Simulation summary

Task: estimate the r²SCAN with independent particles and HSE06's gap, where absorption reaches 1 per μm result for Li₂SnSe₃ (Cc).
Answer: optical absorption edge taken at α = 1 μm⁻¹ 2.42 eV

Q: What does r²SCAN+U with independent particles and r²SCAN+U's gap, where absorption reaches 1 per μm give for Mg₂MnWO₆ (R3) (remark: by direct transitions alone, 0.06 eV above the indirect gap)?
A: The optical absorption edge taken at α = 1 μm⁻¹ is 2.49 eV.

Q: What does r²SCAN+rVV10 with independent particles and G0W0's gap, where absorption reaches 1 per μm give for MgZn₄Te₅ (I-4)?
A: The optical absorption edge taken at α = 1 μm⁻¹ is 2.87 eV.

Task: estimate the r²SCAN with independent particles and HSE06's gap, where absorption reaches 1 per μm result for willemite-type Zn₂GeO₄ (gap: own, wavelength: 589, thickness: 500).
Answer: optical absorption edge taken at α = 1 μm⁻¹ 4.11 eV

Q: What does r²SCAN with independent particles and HSE06's gap, where absorption reaches 1 per μm give for Mn₄Ta₂O₉ (P-3c1)?
A: The optical absorption edge taken at α = 1 μm⁻¹ is 4.11 eV.

Task: estimate the r²SCAN+U with independent particles and HSE06's gap, where absorption reaches 1 per μm result for ZnMnFe₄O₈ (F-43m) (gap: HSE06, wavelength: 589, thickness: 500) (remark: 0.43 eV above the gap).
Answer: optical absorption edge taken at α = 1 μm⁻¹ 2.38 eV

Q: What does r²SCAN+U with independent particles and r²SCAN+U's gap, where absorption reaches 1 per μm give for Gd₂Mo₄O₁₅ (P-1) (remark: by direct transitions alone, 0.11 eV above the indirect gap)?
A: The optical absorption edge taken at α = 1 μm⁻¹ is 3.01 eV.

Task: estimate the r²SCAN+U with independent particles and HSE06's gap, where absorption reaches 1 per μm result for In2V2O7 (C2/m) (gap: HSE06, wavelength: 589, thickness: 500) (remark: by direct transitions alone, 0.18 eV above the indirect gap).
Answer: optical absorption edge taken at α = 1 μm⁻¹ 2.48 eV